First-principles data

Mg in place of Al paired with Hf in place of Al at the 180° domain wall on (11-20) in wurtzite AlN, the armchair inversion boundary, charge 0, defect at (0.333, 0.667, 0) and (-0.667, -0.333, 0) of the non-polar parent's cell, one defect per 107 Å² of wall, wall moving held flat | PBEsol on r2SCAN+rVV10 geometries (remark: not checked against measurements) | maximum cumulative energy rise as the domain wall passes the defect, easier direction 1.948 eV | largest overall uphill energy for the domain wall to get past the defect, harder of the two directions 1.953 eV | Eb of the pristine domain wall (same wall area) 1.873 eV
pair of scandium atoms replacing aluminum at the 180-degree domain wall on (10-10) in wurtzite AlN, zigzag-type IDB*, q = 0, defect coordinates (0.333, 0.667, 0) and (-0.333, 0.333, 0.5) referred to the non-polar parent structure, defect coverage of one per 93 Å² of wall, planar wall displacement | r2SCAN+rVV10 (remark: not checked against measurements) | maximum cumulative energy rise as the domain wall passes the defect, easier direction 3.260 eV | largest overall uphill energy for the domain wall to get past the defect, harder of the two directions 3.262 eV | Eb of the pristine domain wall (same wall area) 3.109 eV